Simulation summary

TiPtS₂Se₂ (P3̄m1), +3% biaxial strain in the (0001) plane, other dimensions held
functional: LDA
remark: doubtful
mean density of states in a window of roughly ±0.2 eV centred on EF: 0.290 states/eV per atom

InGaNAs (R3m)
functional: r²SCAN
mean density of states in a window of roughly ±0.2 eV centred on EF: 0.212 states/eV per atom

HfTiC (R3m)
functional: PBE
mean density of states in a window of roughly ±0.2 eV centred on EF: 0.617 states/eV per atom
Fermi-surface average of vF: 3.122 10⁵ m/s

MoRu₂Co (P6̄m2)
functional: PBE
mean density of states in a window of roughly ±0.2 eV centred on EF: 1.084 states/eV per atom
spin polarisation in the vicinity of the Fermi level: 0.36 %
largest on-site spin moment: 1.373 μB

Fe2Co3PtNi2 (Pmmm), -3% biaxial strain in the (001) plane
functional: PBEsol
mean density of states in a window of roughly ±0.2 eV centred on EF: 0.858 states/eV per atom
spin polarisation in the vicinity of the Fermi level: -52.62 %
largest on-site spin moment: 2.675 μB
E_strained − E_unstrained: 18.98 meV atom⁻¹
mean biaxial stress (tension positive): -9.316 GPa

B2 TiCu
functional: PBE
remark: doubtful
mean density of states in a window of roughly ±0.2 eV centred on EF: 0.754 states/eV per atom
spin polarisation in the vicinity of the Fermi level: -6.77 %

diindium monoxide (In₂O) (Pn3̄m)
functional: PBE
mean density of states in a window of roughly ±0.2 eV centred on EF: 0.542 states/eV per atom

Pb₂TiMoO₆ (Fm3̄m), on the lattice of Ba2TiMoO6
functional: LDA
mean density of states in a window of roughly ±0.2 eV centred on EF: 0.424 states/eV per atom

WTiO₄ (Cmmm), +2% biaxial strain in the (010) plane
functional: TPSS
mean density of states in a window of roughly ±0.2 eV centred on EF: 0.640 states/eV per atom

MoGeSi (I4mm), +1.5% uniaxial strain along [110]
functional: PBE
remark: doubtful
mean density of states in a window of roughly ±0.2 eV centred on EF: 0.130 states/eV per atom

CuSnAl₂S₅ (P3m1), at 8 GPa
functional: LDA
mean density of states in a window of roughly ±0.2 eV centred on EF: 0.329 states/eV per atom

CaPd2As2 (I4/mmm), -1.5% biaxial strain in the (001) plane
functional: PBEsol
mean density of states in a window of roughly ±0.2 eV centred on EF: 0.386 states/eV per atom
E_strained − E_unstrained: 3.103 meV atom⁻¹
mean biaxial stress (tension positive): -1.740 GPa

SnZnS2 (P4/mmm)
functional: PBEsol
remark: doubtful
mean density of states in a window of roughly ±0.2 eV centred on EF: 0.269 states/eV per atom

BaLaCo₂O₆ (P4/mmm), +2% biaxial strain in the (001) plane, other dimensions held
functional: PBEsol
mean density of states in a window of roughly ±0.2 eV centred on EF: 0.797 states/eV per atom
spin polarisation in the vicinity of the Fermi level: -75.21 %
mean biaxial stress (tension positive): 7.103 GPa

Nb₂MoN₃ (Immm)
functional: r²SCAN
mean density of states in a window of roughly ±0.2 eV centred on EF: 0.551 states/eV per atom

Sn2Si2CGe3 (Pm)
functional: PBEsol
mean density of states in a window of roughly ±0.2 eV centred on EF: 0.059 states/eV per atom